Simulation summary

formula, system, theory, remark, IAO-derived net atomic charge q(Ga) in the ground state [e]
pseudomorphic Al0.25Ga0.75N on GaN(0001), Ga atom (bonded to 3 N at 1.93 to 1.94 Å; 2.0 Å from the defect's centre; 1.6 Å into the Al0.25Ga0.75N from the interface at the Ga face (0001) of GaN) at an N vacancy (charge +1; 1.0 Å into the Al0.25Ga0.75N from the interface at the Ga face (0001) of GaN) in a stack, HSE06, one small model of the interface; the alloy is an ordered stand-in, 0.69
SiO2/GaN(1-100) stack, Ga atom (bonded to 3 N at 1.85 to 1.88 Å; 2.3 Å from the defect's centre; 1.0 Å into the GaN from the interface) at a Ga dangling bond (backed by three N) with added H (charge +2; 0.3 Å into the amorphous SiO2 from the interface) in a stack, HSE06, one small model of the interface; the passivant doesn't stay bonded at the defect; a bond of the stack has broken; the defect has rebonded away from its first site, 0.99
overlayer of Al2O3 on (001)-oriented GaSb terminated by gallium atoms, "Ga atom (bonded to 1 H at 1.54 Å, 1 O at 1.86 Å and 2 Sb at 2.72 to 2.77 Å; 0.2 Å into the GaSb from the interface) in a stack", HSE06, one small model of the interface, 0.35
Si3N4/Al0.25Ga0.75N stack with interfaces on the polar Al0.25Ga0.75N faces, Ga atom (bonded to 4 N at 1.94 to 1.96 Å; 4.3 Å from the defect's centre; 5.9 Å into the Al0.25Ga0.75N from the interface at the metal face (0001) of Al0.25Ga0.75N) at interstitial H (charge +1; 3.9 Å into the Al0.25Ga0.75N from the interface at the metal face (0001) of Al0.25Ga0.75N) in a stack, HSE06, one small model of the interface, 0.86